Simulation summary

Crystal, Symmetry, Functional, Frequency of the lowest Γ-point optical mode (negative values denote imaginary frequencies) [1/cm]
intermetallic KBaBi, F4̄3m, CAM-B3LYP, 81.38
CuInSn2O6, R3, MACE-MPA-0 (machine-learned potential), 79.01
yttrium titanium germanide YTi₂Ge₄, Immm, PET-OMAD-S (machine-learned potential), 61.74
Pt3IrGe4, C2/m, PBEsol, 44.75